Calculated properties

r²SCAN run on HfZr3S8 [C2/m] finished: formation energy = -1.50 eV per atom
GGA-PBEsol run on rhombohedral ordered In0.5Ga1.5O3 [No. 148], R-3 ordered phase, 12% dissimilar pairs finished: formation energy = -1.86 eV per atom
GGA-PBE run on post-perovskite Ga2O3 finished: calculated band gap = 1.46 eV [experimental value: Ga2O3 (C2/m): band gap 4.85 eV (300 K)]
GGA-PBEsol run on tetragonal K2MgH4 [No. 139], (001)-plane biaxial strain: +1.2% finished: strain normal to the (001) plane = -0.623 %